{"formula": "CH3 adsorbed on Ru/Si-terminated CsCl-type RuSi(110) precovered with 2.1 tmm per nm²", "case": "0.97 nm² cell, tmm: trimethylenemethane", "xc": "rev-vdW-DF2", "shortest C–Ru bond length between adsorbate and surface [Å]": 2.19, "internal C-H bond length of the adsorbate [Å]": 1.10}
{"formula": "chd adsorbed on Ru(0001) precovered with 2.0 CH2CHCHCH2 per nm²", "case": "1.02 nm² cell, chd: 1,3-cyclohexadiene", "xc": "rev-vdW-DF2", "shortest C–Ru bond length between adsorbate and surface [Å]": 2.18, "shortest H–Ru bond length between adsorbate and surface [Å]": 1.96, "longest C-C bond length in the adsorbate [Å]": 1.52}